{"compound": "Cs2BiF6(10-10)", "space_group": "P-3m1, #164", "system": "t_film = 11.2 Å", "method": "HSE06", "work function [eV]": 5.34}
{"compound": "Pt4Ni5(1 0 0)", "space_group": "I4/mmm, #139", "system": "t_film = 15.6 Å", "method": "HSE06", "remark": "doubtful: the cells may be in different spin or electronic states, so their differences needn't come from the stated change", "D(E) averaged from about 0.2 eV below to about 0.2 eV above E_F [states/eV per atom]": 0.234, "spin polarization ratio near the Fermi energy [%]": -4.56, "max. atomic spin moment m_s [μB]": 1.319}
{"compound": "Na3CrH6", "space_group": "R-3", "system": "Mn substituting for Cr, 1 in 7", "method": "PBEsol+DMFT", "largest local d moment surviving at long times in the paramagnet [μB]": 3.323, "maximum short-time (τ = 0) d-shell moment [μB]": 3.509}
{"compound": "La4PdAg3(1 1 0)", "space_group": "P4/mmm, #123", "system": "t_film = 10.6 Å", "method": "r2SCAN+rVV10", "calculated bandgap energy [eV]": 0.00}